First-principles data

rev-vdW-DF2 predicts that Pt(CH3)2(CO)2* dissociation into Pt(CH3)(CO)2* and CH3* on Pt(111) has a Pt-C distance in the transition state (breaking bond) of 2.30 Å, a magnitude of the transition state's imaginary frequency (rigid slab) of 287 cm-1, a net Bader charge on the adsorbate in the transition state of -0.05 e and a zero-point correction to the forward barrier of -0.08 eV.